Simulation summary

Task: estimate the DFT (PBEsol) result for the band of the antisymmetric Al-Cl stretch of Cl bonded to Al (mixed with the Al-O stretch of OH bonded to Al and Si; one mode per cell) at the reacting site after the step O-SiMe3* + AlCl3 → O-AlCl2* + SiMe3Cl (earlier: SiMe3(NMe2) binds at O-H and loses NMe2 as HNMe2) on OH-terminated α-cristobalite SiO2(101) with 4.9 single Si-OH groups per nm² (1.6 nm² surface cell) (remark: not checked against measurements; the product may have lower forms; less sure, as it couples to atoms that were held).
Answer: IR intensity per cell with the field normal to the surface 0.2 km/mol

Q: What does HSE06 hybrid DFT give for In_Hf-Nb_Hf in monoclinic HfO2 (charge +1, spin 1/2, about C1 symmetry, nucleus: Nb with 7 O at 1.88 to 2.26 Å, part of the defect, 3.75 Å from the atom with the most spin) (remark: transition-metal guests' couplings missed their lab check)?
A: The isotropic HFCC of niobium-93 is -0.55 MHz and the axial part (A∥ − A_iso)/2 of the niobium-93 hyperfine tensor is 0.20 MHz.